DFT results

Cr<sub>2</sub>TaNbC<sub>4</sub>(11-20) slab [R-3m], 4.6 Å film by DFT (r2SCAN) => mean distance to the nearest neighbour 2.061 Å, distance between the film's outermost nuclei 3.132 Å, shortest distance between two atoms 1.987 Å
Ti<sub>3</sub>TaC<sub>2</sub>N<sub>2</sub>(11-20) slab [R-3m], 6.1 Å film by DFT (r2SCAN) => mean distance to the nearest neighbour 2.024 Å, distance between the film's outermost nuclei 4.678 Å, shortest distance between two atoms 1.974 Å
Fe<sub>5</sub>Pt<sub>2</sub>Pd<sub>2</sub>Ni(110) slab [P4mm], 5.6 Å film by DFT (PBEsol) => mean distance to the nearest neighbour 2.533 Å, distance between the film's outermost nuclei 3.813 Å, shortest distance between two atoms 2.365 Å
IrSiTe(001) slab [P2<sub>1</sub>/c], 5.8 Å film by DFT (r2SCAN) => mean distance to the nearest neighbour 2.396 Å, distance between the film's outermost nuclei 4.210 Å, shortest distance between two atoms 2.256 Å
Mg<sub>2</sub>AgInSe<sub>4</sub>(010) slab [Cm], 8.5 Å film by hybrid DFT (HSE06) => mean distance to the nearest neighbour 2.529 Å, distance between the film's outermost nuclei 7.121 Å, shortest distance between two atoms 2.453 Å
MgPd2Ag6 [C2/m], (001) surface, 18.0 Å film by DFT (r2SCAN) => mean distance to the nearest neighbour 2.795 Å, distance between the film's outermost nuclei 16.17 Å, shortest distance between two atoms 2.722 Å
SrCa2Mg2Ga2 [R-3m], (11-20) surface, 9.7 Å film by DFT (r2SCAN) => mean distance to the nearest neighbour 2.941 Å, distance between the film's outermost nuclei 8.010 Å, shortest distance between two atoms 2.708 Å
Nb<sub>3</sub>In(110) slab [P4/mmm], 12.0 Å film by DFT (r2SCAN) => mean distance to the nearest neighbour 2.800 Å, distance between the film's outermost nuclei 10.38 Å, shortest distance between two atoms 2.712 Å
Ru<sub>2</sub>Rh<sub>2</sub>NiAl<sub>5</sub>(110) slab [P4mm], 4.2 Å film by DFT (r2SCAN) => mean distance to the nearest neighbour 2.496 Å, distance between the film's outermost nuclei 2.113 Å, shortest distance between two atoms 2.436 Å
CaNiGa<sub>2</sub>(001) slab [Cmcm], 17.2 Å film by DFT (r2SCAN) => mean distance to the nearest neighbour 2.506 Å, distance between the film's outermost nuclei 16.19 Å, shortest distance between two atoms 2.363 Å
IrBi2 [C2/m], (001) surface, 11.4 Å film by DFT (PBEsol) => mean distance to the nearest neighbour 2.732 Å, distance between the film's outermost nuclei 9.689 Å, shortest distance between two atoms 2.679 Å
Mg2Pd2Ga3 [C2/m], (001) surface, 6.2 Å film by DFT (r2SCAN) => mean distance to the nearest neighbour 2.591 Å, distance between the film's outermost nuclei 5.268 Å, shortest distance between two atoms 2.546 Å
AgCdGaTe<sub>3</sub>(010) slab [Cm], 6.7 Å film by hybrid DFT (HSE06) => mean distance to the nearest neighbour 2.647 Å, distance between the film's outermost nuclei 5.048 Å, shortest distance between two atoms 2.534 Å
Sc<sub>6</sub>TaO<sub>12</sub>(11-20) slab [R-3], 9.2 Å film by DFT (r2SCAN) => mean distance to the nearest neighbour 1.946 Å, distance between the film's outermost nuclei 8.346 Å, shortest distance between two atoms 1.502 Å
BaTa<sub>2</sub>O<sub>6</sub> (barium metatantalate) [C2/m], (010) facet, 7.8 Å film by hybrid DFT (HSE06) => mean distance to the nearest neighbour 1.939 Å, distance between the film's outermost nuclei 6.380 Å, shortest distance between two atoms 1.788 Å
TaW<sub>5</sub>Mo(100) slab [Fmm2], 7.9 Å film by DFT (r2SCAN) => mean distance to the nearest neighbour 2.576 Å, distance between the film's outermost nuclei 6.361 Å, shortest distance between two atoms 2.475 Å
V3Fe2 [P4/mmm], (110) surface, 8.1 Å film by DFT (PBEsol) => mean distance to the nearest neighbour 2.375 Å, distance between the film's outermost nuclei 6.226 Å, shortest distance between two atoms 2.248 Å
RuPtZnAl(110) slab [F-43m], 12.7 Å film by DFT (r2SCAN) => mean distance to the nearest neighbour 2.575 Å, distance between the film's outermost nuclei 10.94 Å, shortest distance between two atoms 2.539 Å
Ta<sub>2</sub>NbRu<sub>2</sub>Cu(110) slab [P4mm], 8.5 Å film by DFT (r2SCAN) => mean distance to the nearest neighbour 2.577 Å, distance between the film's outermost nuclei 6.873 Å, shortest distance between two atoms 2.506 Å
AgIn<sub>4</sub>(110) slab [I4/m], 14.6 Å film by DFT (PBEsol) => mean distance to the nearest neighbour 2.887 Å, distance between the film's outermost nuclei 13.46 Å, shortest distance between two atoms 2.802 Å
Ca<sub>2</sub>AlF<sub>8</sub>, film, in (100) orientation,, about 13 Å thick (on the ordered crystal's own axes), with Mg for the outermost Ca by DFT (PBEsol) => mean distance to the nearest neighbour 1.923 Å, height between the outermost atoms 11.25 Å, distance from a replaced site to the nearest atom of the rest of the film 1.869 Å
SrCa2Ir [Cmcm], (001) surface, 4.6 Å film by DFT (r2SCAN) => mean distance to the nearest neighbour 2.942 Å, distance between the film's outermost nuclei 3.440 Å, shortest distance between two atoms 2.824 Å
UNiSb2 [P4/nmm], (101) surface, 7.7 Å film by DFT (PBEsol) => mean distance to the nearest neighbour 2.680 Å, distance between the film's outermost nuclei 7.274 Å, shortest distance between two atoms 2.492 Å
Sc<sub>4</sub>STe<sub>5</sub>(010) slab [C2/m], 7.8 Å film by DFT (r2SCAN) => mean distance to the nearest neighbour 2.714 Å, distance between the film's outermost nuclei 7.897 Å, shortest distance between two atoms 2.588 Å